{"formula": "Cu9In2Ge", "sg": "P4/mmm", "case": "+2% biaxial strain in the (110) plane", "xc": "HSE06", "volume [Å³ per atom]": 14.1}
{"formula": "Co3Pt2", "sg": "No. 164", "case": "lattice fixed to that of Co3Ni2", "xc": "PBEsol", "remark": "doubtful", "magnetocrystalline anisotropy (positive for an easy axis) [meV/atom]": 0.062, "magnetocrystalline anisotropy per volume (positive for an easy axis) [MJ/m³]": 0.954}
{"formula": "C15H26O3S", "sg": "No. 1", "xc": "evGW0@r²SCAN", "calculated band gap [eV]": 7.38}
{"formula": "CaMg2S3", "sg": "No. 15", "xc": "PBEsol", "formation energy [eV per atom]": -1.71}